With harmonic transition-state theory on optB88-vdW//rev-vdW-DF2, we obtain for the reaction cyclo[C(C(CH)(CH3))CCHC(CH3)(O)CHCH]* → cyclo[C(C(C)(CH3))CCHC(CH3)(O)CHCH]* + H* on Ru(10-11) (remark: the same calculation in rev-vdW-DF2 missed its lab check on barriers) a log10 of the forward rate constant in s⁻¹ (200 °C) of 7.6, a log10 of the forward rate constant in s⁻¹ (300 °C) of 8.6, a log10 of the forward rate constant in s⁻¹ (400 °C) of 9.3 and a log10 of the backward rate constant in s⁻¹ (300 °C, per site at unit coverages) of 6.5.